First-principles data

Sr3Nb4O12 in Pnma by r2SCAN → E_form -3.11 eV/atom